Task: estimate the r2SCAN meta-GGA result for phosphorus vacancy near the heterointerface of pseudomorphic In0.5Ga0.5As grown on InP(001) (2.3 Å into the InP from interface 1, site bonded to 4 In) (remark: one site in one model; one charge is only metastable; the same calculation in HSE06 missed its lab check).
Answer: +3/+2 CTL relative to the In0.5Ga0.5As VBM -0.28 eV, +3/+1 CTL relative to the In0.5Ga0.5As VBM -0.49 eV, +2/+1 CTL relative to the In0.5Ga0.5As VBM -0.70 eV, +1/0 CTL relative to the In0.5Ga0.5As VBM 0.39 eV, +1/-1 CTL relative to the In0.5Ga0.5As VBM 0.34 eV and 0/-1 CTL relative to the In0.5Ga0.5As VBM 0.28 eV

Q: What does TASK give for V_As near the Al2O3/In0.5Ga0.5As(110) interface (IF 1, upper (110) In0.5Ga0.5As face against Al2O3, depth 5.0 Å in In0.5Ga0.5As, NN: 2 Ga, 2 In) (remark: one site in one model; includes a wider rearrangement of the stack; the same calculation in HSE06 missed its lab check)?
A: The +1/-1 CTL relative to the In0.5Ga0.5As VBM is 0.24 eV.

Q: What does TASK give for an As vacancy near the interface of pseudomorphic In0.5Al0.5As on In0.5Ga0.5As(001) (2.2 Å into the In0.5Al0.5As from interface 1, at a site bonded to 2 Al + 2 In) (remark: one site in one model; one charge is only metastable; the same calculation in HSE06 missed its lab check)?
A: The +3/+2 CTL relative to the In0.5Ga0.5As VBM is -0.29 eV, the +3/+1 CTL relative to the In0.5Ga0.5As VBM is -0.55 eV and the +2/+1 CTL relative to the In0.5Ga0.5As VBM is -0.81 eV.